1. slab of Si(111) whose top-layer atoms are each capped with one H, etch step (*Si)3SiBr + HF(g) → (*Si)2SiBrF + *SiH (HF breaking the Si-Si back bond), cell area 1.15 nm²: r2SCAN+rVV10 zero-point vibrational energy (ZPVE) correction to the pre-reaction adsorption energy 0.05 eV